HSE06 hybrid DFT predicts that an Ag atom occupying an Al lattice site (Ag_{Al}) in α-Al2O3 (space group R-3c) (charge 0, spin 1, about C3 symmetry, nucleus: Al with 6 O at 1.85 to 1.97 Å, 2.84 Å from the atom with the most spin, mean of 3 alike) (remark: the isotropic part lacks core polarization) has a smallest-magnitude principal value of the ²⁷Al hyperfine tensor of -3.54 MHz, a ²⁷Al principal hyperfine constant Aii (middle in magnitude) of -4.74 MHz and a ²⁷Al principal hyperfine constant Aii (largest in magnitude) of -5.13 MHz.

HSE06 hybrid DFT gives a Be atom occupying a B lattice site adjacent to an Al atom occupying a B lattice site (Be_{B}–Al_{B}) in hexagonal BN (at the measured lattice, charge +1, spin 1, about C1 symmetry, nucleus: Al with 4 N at 1.77 to 2.01 Å, part of the defect, 1.79 Å from the atom with the most spin) (remark: the isotropic part lacks core polarization) a smallest-magnitude principal value of the ²⁷Al hyperfine tensor of -19.6 MHz, a ²⁷Al principal hyperfine constant Aii (middle in magnitude) of -25.0 MHz and a ²⁷Al principal hyperfine constant Aii (largest in magnitude) of -25.9 MHz.

HSE06 hybrid DFT predicts that a La atom occupying a Zr lattice site adjacent to an Al atom occupying a Zr lattice site (La_{Zr}–Al_{Zr}) in HfZrO4 (space group Pc) (polar orthorhombic phase, Hf and Zr in alternate (001) planes, charge -1, spin 1/2, about C1 symmetry, nucleus: Al with 4 O at 1.82 to 1.87 Å, part of the defect, 2.82 Å from the atom with the most spin) (remark: this charge is never the stable one; the isotropic part lacks core polarization) has a smallest-magnitude principal value of the ²⁷Al hyperfine tensor of -10.3 MHz, a ²⁷Al principal hyperfine constant Aii (middle in magnitude) of -12.5 MHz and a ²⁷Al principal hyperfine constant Aii (largest in magnitude) of -12.8 MHz.

HSE06 hybrid DFT gives a N self-interstitial adjacent to a Ga atom occupying an Al lattice site (N_{i}–Ga_{Al}) in wurtzite AlN (space group P63mc) (charge +2, spin 1/2, about C1 symmetry, nucleus: Al with 4 N at 1.83 to 2.00 Å, 2.48 Å from the atom with the most spin) (remark: the isotropic part lacks core polarization) a smallest-magnitude principal value of the ²⁷Al hyperfine tensor of 21.0 MHz, a ²⁷Al principal hyperfine constant Aii (middle in magnitude) of 21.5 MHz and a ²⁷Al principal hyperfine constant Aii (largest in magnitude) of 36.6 MHz.